Simulation summary

[r²SCAN] NaLiCu2F8 (I422): mean Bader basin volume (Na) = 7.6 Å³, mean Bader basin volume (Li) = 3.6 Å³, mean Bader basin volume (Cu) = 8.7 Å³, mean Bader basin volume (F) = 13.3 Å³
[r²SCAN] CaIrAl (Pnma, no. 62): elastic constant (C11) = 153 GPa, elastic constant (C12) = 62.0 GPa, elastic constant (C13) = 77.6 GPa, elastic constant (C22) = 129 GPa, elastic constant (C23) = 101 GPa, elastic constant (C33) = 130 GPa
[r2SCAN+rVV10] K2CaSnTe4 (I-42m): hole mass (in the ab plane) = 0.74 m_e, hole mass (along c) = 3.3 m_e
[r2SCAN+U+rVV10] Tl2SrVCl6 (R-3, no. 148): hole mass (in the ab plane) = 19 m_e, hole mass (along c) = 13 m_e
[r²SCAN] MnCo3 (P-6m2, no. 187): field gradient Vzz (Mn) = -2.63 ×10²¹ V/m², field gradient's asymmetry (Mn) = 0.00, quadrupole coupling size (Mn) = 21.0 MHz, highest NQR line (Mn) = 6.30 MHz
[r²SCAN] ScPt3Al2 (P6_3/mmc, no. 194): nearest neighbours (Pt–Al) = 2.54 Å, nearest neighbours (Sc–Pt) = 2.85 Å
[r²SCAN] PdSe2S2 (P-1, no. 2): resistivity times mean free path along worst axis = 25.2 ×10⁻¹⁶ Ω m²
[r²SCAN] Mg2Ga5Al2 (P-1): states at the Fermi level per eV per atom of its element (Ga 4s) = 0.085, states at the Fermi level per eV per atom of its element (Ga 4p) = 0.35, states at the Fermi level per eV per atom of its element (Al 3p) = 0.22
[r2SCAN+rVV10] CsEuBr3 (Pnma, no. 62): bulk modulus = 20 GPa
[r²SCAN] HfTi2Te (Pnma): states at the Fermi level per eV per atom of its element (Hf 5d) = 0.80, states at the Fermi level per eV per atom of its element (Ti 3d) = 1.06, states at the Fermi level per eV per atom of its element (Te 5s) = 0.013, states at the Fermi level per eV per atom of its element (Te 5p) = 0.063
[r²SCAN] BiGa2OF7 (Imm2, no. 44): electrons per atom (filled shells, Ga 4p) = 0.6, band centre from the valence band top (filled shells, Ga 4p) = -4.07 eV, electrons per atom (filled shells, O 2p) = 5.0, band centre from the valence band top (filled shells, O 2p) = -1.68 eV, electrons per atom (filled shells, F 2p) = 5.6, band centre from the valence band top (filled shells, F 2p) = -2.93 eV
[r²SCAN] Hf4SnC2P (P-6m2, no. 187), Mössbauer signal from 119Sn nuclei: isomer shift against CaSnO3 or SnO2 (Sn) = 2.00 mm/s, quadrupole splitting (Sn) = 2.54 mm/s, field gradient Vzz (Sn) = -30.7 ×10²¹ V/m², field gradient's asymmetry (Sn) = 0.00